At the DFT-r2SCAN level, a near-interface O vacancy with added NH, for a-Al2O3 on a-InGa3Zn2O8 (d_int = 0.3 Å (in a-InGa3Zn2O8, from interface #1)) (remark: one site in one model; the glass itself may hold the carrier; the passivant doesn't stay bonded at the defect; the same calculation in HSE06 missed its lab check) shows an E(+1/0) − EV, with EV of amorphous InGa3Zn2O8 of 0.18 eV.
According to DFT-HSE06, O vacancy with added S near the amorphous HfO2/amorphous InGa3Zn2O8 interface (d_int = 0.2 Å (in a-HfO2, from interface #1)) (remark: one site in one model; a metastable level; includes a wider rearrangement of the stack; its depth differs with its charge; this method missed its lab check) has an E(+3/+2) − EV, with EV of amorphous InGa3Zn2O8 of 1.81 eV.